Simulation summary

When the etch step (*Si)SiCl3 + *Ge-Cl → *Si-*Ge + SiCl4(g), where the two that stay were already bonded before the step (SiCl4 leaving, with a neighbour's Cl; once the site has reacted with 2 HCl) on (2×1)-reconstructed Si0.5Ge0.5(100) surface with each dimer atom terminated by one chlorine atom (Si–Cl = 2.04/2.04/2.04 Å and Si–Si = 2.38 Å at the reacting Si before scission of its 2.38 Å bond, 1.22 nm² supercell) is calculated with r2SCAN+rVV10 (remark: includes the strain of a crowded layer; may include the relief of strain in an etched pit; one random arrangement of the alloy), the zero-point correction to the reaction energy to the separated products is -0.04 eV.
When Ir on Ge's site in rutile GeO2 (space group P42/mnm) (charge 0, spin 1/2, about D2h symmetry, nucleus: Ge with 6 O at 1.86 to 1.91 Å, 3.46 Å from the atom with the most spin, mean of 4 alike) is calculated with HSE06, the ⁷³Ge quadrupolar coupling constant is 17.5 MHz, the electric field gradient asymmetry parameter is 0.66, the Voronoi atomic spin population ρ is -0.001 electrons, the integrated s spin density inside the atomic PAW sphere is -0.001 electrons and the site-projected net spin of p character (PAW sphere) is -0.001 electrons.
We ran r2SCAN+rVV10 on the reaction NH2* → NH* + H* (decomposition of an adsorbed fragment; the group's H moves to a surface Ge atom that is two bonds from its site, and its N atom bonds to a surface Ge atom that is bonded to its site) at neighbouring atoms of two dimers in one row (Ge-NH2 and Ge-H) on Ge(001) 2×1 surface without co-adsorbates (A = 2.56 nm² per surface cell) (remark: not checked against measurements; a state with two lone dangling bonds may have a lower, spin-polarized form; its electronic state is in doubt) and found that its ΔE_rxn is 0.82 eV.
When a selenium-on-zinc antisite in zinc-blende ZnSe (space group F-43m) (spin magnetic moments of 0 and 1 μB in charge states +2 and +1, respectively) is calculated with HISS + one-dimensional multiphonon theory with HSE06 coupling (remark: a lower electronic state was found; the carrier changes its orbital on the way; from an extrapolated curve; other routes probably dominate; such values missed their lab check badly, and real capture can be far faster), the direct multiphonon-emission cross section for conduction-band electron capture at room temperature, q = +2 is 2.3e-21 cm².
When Al(CH3)3* dissociation to Al(CH3)2* and CH3* on the Al-terminated Al3Ti(110) surface at a precoverage of 10.0 Cl nm⁻² (in-plane cell area 1.4 nm²) is calculated with optB88-vdW//rev-vdW-DF2 (remark: this method puts whole depositions too far uphill; the surface itself rearranges; the layer rearranges into a lower form than its reference; an adsorbed state may be short-lived; the layer has a lower arrangement that the search missed; may include a further rebuilding of the surface), the ΔrE for separately adsorbed species is 0.04 eV.
We ran r2SCAN+rVV10 on the band of the antisymmetric deformation of CH3 bonded to C (4 modes per cell) at the reacting site after the step O-SiMe3* + AlMe2(OiPr) → O-AlMe(OiPr)* + SiMe4 (earlier: SiMe3(NMe2) binds at O-H and loses NMe2 as HNMe2) on α-cristobalite SiO2(101) slab bearing 4.9 single silanols (≡Si-OH) per square nanometer of surface (in-plane cell area of 1.6 nm²) (remark: not checked against measurements; the product may have lower forms) and found that its integrated IR absorption intensity per cell, polarised along the surface normal is 2.3 km/mol.
We ran rev-vdW-DF2 on the reaction Rh(MeCp)(chd)* → Rh(cyclo[CH2CHCHCHCHCH])(MeCp)* + H* on Rh(211) precovered with 7.9 O per nm² (1.78 nm² cell, chd: 1,3-cyclohexadiene) (remark: this method missed its lab check on clean surfaces' barriers; the layer rearranges into a higher form than its reference, and a lower one may exist; an adsorbate's ring lies on the surface, and has nearly left its metal; the surface itself rearranges) and found that its activation energy from the adsorbed reactant is 1.00 eV.
We ran LAK on r2SCAN geometries on an O atom (bonded to 3 In and 1 Zn; 3.92 Å from the defect) at an O vacancy holding two H (charge 0; as two H on metals; the missing O was bonded to 1 In and 2 Zn; nearest metals Zn at 2.0 Å, In at 2.0 Å, Zn at 2.3 Å, In at 3.2 Å and Ga at 3.5 Å) in amorphous In-Ga-Zn oxide (In:Ga:Zn = 3:1:2) (remark: such values missed their lab check; a learned potential made the glass) and found that its ¹⁷O QCC (C_Q) is -2.63 MHz.
We ran r2SCAN on diffusion of the pair of substitutional Ni and a vacancy on Si sites along the (114)[1-10] symmetric tilt grain boundary in C11b MoSi2 (remark: not checked against measurements) and found that its migration energy along [1-10] is 1.85 eV, its migration energy along [22-1] is 4.34 eV and its minimum migration barrier over directions, relative to the bulk value is 1.34 eV.
We ran HSE06 on aluminum-site strontium in Al3YN4 (space group Cm) (chemically ordered alloy, 2a site, 4 N neighbors, mean bond length 1.96 Å) (remark: a lower state may be missing; a charge may not be stable; the host's gap may be too narrow; not checked against measurements) and found that its ε(+1/0) − Ev is 0.06 eV and its Ec − ε(+1/0) is 3.67 eV.
We ran ωB97M-V/SMD//B3LYP-D4 on Ge-O bond breaking by F⁻(aq) in GeO2 modeled as a Ge(OGeH3)2(OH)-OGeH3 cluster (associative pathway, 3 additional explicit waters, etchant concentration 1 mol/L) (remark: this method missed its lab check) and found that its ΔE(TS3, Ge–O cleavage) relative to isolated reactants is -4.5 kJ mol⁻¹ and its product complex (PC) electronic energy relative to infinitely separated reactants is -59.4 kJ mol⁻¹.
When an O atom (bonded to 2 In and 1 Zn; to 2 In, 1 Ga and 1 Zn without the defect; 3.75 Å from the defect) at interstitial H (charge +1; as a hydroxyl; nearest metals Ga at 2.3 Å, In at 2.8 Å, Ga at 3.0 Å, Zn at 3.1 Å and Ga at 3.2 Å) in amorphous In-Ga-Zn-O (In:Ga:Zn = 1:4:1) is calculated with LAK on r2SCAN geometries (remark: such values missed their lab check; a learned potential made the glass; includes a lasting rearrangement of the glass; the sign means little, as η is near 1), the ¹⁷O QCC (C_Q) is -2.14 MHz.
When C-doped InAlP2 (P-4m2, 3.12% of In sites substituted, 3.4×10²⁰ cm⁻³) (ordered alloy, periodic neutral dopants, undoped r2SCAN lattice parameters, site sym. m, w/o SOC) is calculated with r2SCAN (remark: not checked against measurements; another form is close in energy, and other methods may prefer it), the shift on doping of the fourth-lowest level into which the valence band edge splits (majority spin) is 0.276 eV and the spectral weight of the fourth-lowest level into which the valence band edge splits (majority spin) is 11 %.
When MgZnO2 (Pmc21) with W on 3.12% of the Mg sites (6.6×10²⁰ cm⁻³) (ordered alloy, periodic array of neutral dopants, at the undoped r2SCAN lattice, site symmetry m, no spin-orbit coupling) is calculated with LAK on r2SCAN geometries (remark: not checked against measurements; another form is close in energy, and other methods may prefer it), the calculated centre of gravity of the majority-spin impurity band in the band gap above the top of the valence band is 2.12 eV, the calculated onset of the in-gap majority-spin impurity band (VBM set to zero) is 2.01 eV, the calculated E_top − E_VBM of the majority-spin in-gap impurity band is 2.22 eV, the in-gap impurity band filling (majority spin) is 100 %, the percentage tungsten character of the dopant-induced in-gap band in the majority spin channel is 64 % and the combined contribution of the sites adjacent to the W dopant to the spin-majority defect band in the gap is 20 %.
We ran r2SCAN+rVV10 on Ag adatom on clean wz-ZnO(10-10), single-adatom limit (remark: this method missed its lab check on metal adatoms) and found that its adsorption energy referenced to the isolated gas-phase atom (negative if bound) is -1.362 eV.
When Cl absorbed interstitially just beneath the CoAl(110) surface with Al/Co termination (areal chlorine concentration 1.5 nm⁻², lowest-energy configuration with the atom 2.15–4.3 Å below the surface) is calculated with rev-vdW-DF2 (remark: magnetic, but relaxed without spin), the signed vertical distance of Cl above the clean slab's top atoms is -3.00 Å, the shortest Cl–Co distance is 2.01 Å, the shortest Cl–Al distance is 2.15 Å and the net Bader charge of Cl is -1.19 e.
We ran ωB97M-V//ωB97X-D3(BJ) on the gas-phase ligand-exchange reaction GaF3 + SiCl4 → GaClF2 + SiCl3F and found that its κ_Eck at 100 °C for the highest-lying TS is 1, its κ_Eck at 200 °C for the highest-lying TS is 1, its κ_Eck at 300 °C for the highest-lying TS is 1 and its κ_Eck at 400 °C for the highest-lying TS is 1.
When randomly placed W atoms on Hf sites in HfN (space group Fm-3m) (12.0 per 100 lattice sites, or 24% of the Hf sites) is calculated with PBEsol, the RMS atomic displacement from lattice sites is 0.11 Å and the greatest principal strain in any simulation cell with respect to the perfect crystal of equal volume, uncertain by ≤2 points is 0.5 %.
We ran r2SCAN on an O atom (bonded to 2 In and 1 Ga; 3.67 Å from the defect) at an O vacancy (charge +2; the missing O was bonded to 2 In and 2 Ga; nearest metals In at 2.1 Å, Ga at 2.2 Å, In at 2.2 Å, Ga at 2.5 Å and Ga at 3.7 Å) in amorphous In-Ga-O with In:Ga = 2:1 (remark: not checked against measurements; a learned potential made the glass; without the cell's charged background, about 0.2 eV higher per unit of positive charge; with the core hole its sign may differ) and found that its initial-state O 1s core-level shift (CLS) from the mean O binding energy in the defect-free film is -0.09 eV and its initial-state oxygen 1s core-electron binding energy minus that of the same atom without the defect is 0.16 eV.
We ran r2SCAN+rVV10 on a shorted capacitor of tetragonal (P42/nmc) ZrO2 (100) between N-ended TiN(111) electrodes (8 cation planes thick, clamped to the polar phase's lattice, pseudocubic indices, fourfold axis in the plane along the polar phase's long axis, rock-salt TiN strained to fit the film, abrupt single-domain model, planes counted from an interface, mean of both sides) (remark: not checked against measurements; an electrode reconstructed) and found that its avg. cation Bader charge, cation plane no. 1 is 2.60 e, its avg. cation Bader charge, cation plane no. 2 is 2.66 e, its avg. cation Bader charge, cation plane no. 3 is 2.69 e and its avg. cation Bader charge, cation plane no. 4 is 2.68 e.
When the gas-phase ligand exchange SiBr4 + SiCl4 → SiBr3Cl + SiBrCl3 is calculated with PW6B95-D3(BJ)//ωB97X-D3(BJ) (remark: not checked against measurements), the 298 K reaction enthalpy is 1.6 kJ mol⁻¹.
When a Ga atom (bonded to 4 O; 3.66 Å from the defect) at an O vacancy holding two H (charge 0; as two H on metals; the missing O was bonded to 2 Ga and 2 Zn; nearest metals Zn at 1.9 Å, Ga at 2.0 Å, Ga at 2.1 Å, Zn at 2.4 Å and Zn at 3.4 Å) in amorphous In-Ga-Zn-O (In:Ga:Zn = 1:3:2) is calculated with r2SCAN (remark: not checked against measurements; a learned potential made the glass; with the core hole its sign may differ), the initial-state Ga 1s core-level shift (CLS) from the mean Ga binding energy in the defect-free film is -0.03 eV and the initial-state gallium 1s core-electron binding energy minus that of the same atom without the defect is 0.06 eV.
When the complex formed by nitrogen-site carbon and aluminum-site gallium in wurtzite AlN (space group P63mc) (charge +1, spin 1, about C1 symmetry, nucleus: Al with 3 N at 1.85 Å and 1 C at 2.15 Å, 2.15 Å from the atom with the most spin) is calculated with HSE06 (remark: the isotropic part lacks core polarization), the principal ²⁷Al hyperfine coupling of smallest magnitude is 2.65 MHz, the intermediate-magnitude principal component of A(²⁷Al) is -20.0 MHz and the largest-magnitude principal value of the ²⁷Al hyperfine tensor is -20.0 MHz.
We ran r2SCAN on wurtzite ZnO with Cd on 8.33% of the cation sites ((0001) film at +3% biaxial strain, one quasi-random Zn44Cd4O48 cell, single domain) (remark: not checked against measurements) and found that its elastic constant C11 is 192 GPa, its elastic constant C12 is 110 GPa, its elastic constant C13 is 101 GPa, its elastic constant C33 is 149 GPa and its elastic constant C44 is 42 GPa.
We ran PBE0-D3(BJ)/SMD//B3LYP-D4 on aqueous-phase rupture of the Si–O linkage by H2O, facilitated by H3PO4, in gallium silicate modeled as the cluster SiF3-OGa(OH)2(H2O) (associative pathway, 3 additional explicit waters, etchant concentration 1 mol/L) (remark: this method missed its lab check; the change with temperature is unreliable; the vibrations don't confirm a saddle; the metal has fewer neighbors than in many solids, so may react far more easily than its film; the metal may hold too few waters; forms with a further bridge, which can be much lower, were left out) and found that its log10 of the per-bond transition state theory rate in s⁻¹ at 80 °C in 1 M etchant is 6.2 and its log10 of the per-bond transition state theory rate in s⁻¹ at 160 °C in 1 M etchant is 6.8.
We ran r2SCAN+rVV10 + transition-state theory with a kT/h prefactor on near-interface V_O, amorphous Al2O3 on 1L MoS2 (2.6 Å into the amorphous Al2O3 from interface 2, total charge +1, reaction: H in the O vacancy → the vacancy + H on a nearby anion) (remark: one path at one site in one model; not checked against measurements) and found that its order of magnitude, log10(k/s⁻¹), of the forward rate with zero-point vibrational energy correction at 125 °C is -11.5, its order of magnitude, log10(k/s⁻¹), of the forward rate with zero-point vibrational energy correction at 400 °C is -1.3, its base-10 logarithm of the reverse rate constant (s⁻¹) including zero-point energy at 125 °C is 7.6 and its base-10 logarithm of the reverse rate constant (s⁻¹) including zero-point energy at 400 °C is 10.0.
We ran RPBE on r2SCAN geometries on dissolved Ge in ZrC (space group Fm-3m) (rich limits set by the pure elements or spontaneous vacancies, ignoring other compounds) (remark: not checked against measurements) and found that its Zr-rich equilibrium activation enthalpy of interstitial diffusion, with its most stable site as the zero of energy is 6.64 eV and its C-rich equilibrium activation enthalpy of interstitial diffusion, with its most stable site as the zero of energy is 5.77 eV.
When the reaction AlH3(N(CH3)3)* → AlH3* + N(CH3)3* on Al-terminated RuAl(100) precovered with 2.5 (EtCp) per nm² (1.61 nm² cell) is calculated with optB88-vdW//rev-vdW-DF2 (remark: the same calculation in rev-vdW-DF2 missed its lab check on clean surfaces' barriers; the layer rearranges into a higher form than its reference, and a lower one may exist; the barrier may be too high, as the path starts above the reactants' lowest state; the search may have missed a lower arrangement of the layer; only an estimate, as no saddle converged), the activation energy from the adsorbed reactant is 0.61 eV.
We ran HSE06//r2SCAN+rVV10 on the removal of one surface atom as H2O(g) on α-Al2O3(1-102) following HBr adsorption on the bare surface to θ = 1.6 nm⁻² (surface area of 1.22 nm² per cell) (remark: not checked against measurements; an upper bound) and found that its lowest removal energy found among the sites, with any ligands supplied by the surface is 2.66 eV.
We ran r2SCAN+rVV10 on r2SCAN geometries on the recoil ejection of O from the surface of clean Al(111) surface after addition of 21.8 O/nm² (O recoil perpendicular to and away from the surface, outermost site, 3 O–Al surface bonds, cell area 0.83 nm², 0 K) (remark: the same calculation in r2SCAN missed its lab check on differences between elements' cohesive energies) and found that its unrelaxed removal energy of neutral O (all atoms fixed) is 9.63 eV.
When the cleavage of the Si–O bond in the cluster model Si(NH2)3–OSiH3 of silicon oxynitride by HF with HCl in water (explicit solvation by 3 extra waters, 1 molar etchant in preassociated form, associative channel, distinct from the lowest channel identified) is calculated with ωB97M-V/SMD//B3LYP-D4 (remark: this method missed its lab check), the Gibbs free energy barrier at 25 °C (largest rise from the reactants or any preceding minimum) is 102.1 kJ mol⁻¹.
When the O atom (of those within 4 Å) whose 1s level changes most at interstitial H (charge -1) in amorphous Ga-Zn oxide (Ga:Zn = 1:5) is calculated with LAK on r2SCAN geometries (remark: such values missed their lab check; a learned potential made the glass; some sites include a lasting rearrangement of the glass; most sites probably have a lower form), the magnitude of the ¹⁷O quadrupole coupling constant C_Q (e²qQ/h), mean of 9 sites bonded to 4 Zn is 2.70 MHz.